tetragonal CdAl2SnAs4 (I-4) by r2SCAN+rVV10 → volume 25.1 Å³/atom
tetragonal TbFe2Al2B (P4/mmm) by DFT-r2SCAN → density 6.33 g/cm³, energy above competing phases 76 meV/atom, states at Fermi level 0.48 per eV per atom
rhombohedral CuAl3O6 (R-3) by DFT-r2SCAN (remark: the magnetic order is undecided) → largest atomic moment 1.05 μB, magnetisation 0.27 T, lead of parallel spins over the best other order 0.0 meV per magnetic atom
wolframite-type scandium orthoniobate (P2/c) by DFT-r2SCAN → formation energy -3.36 eV/atom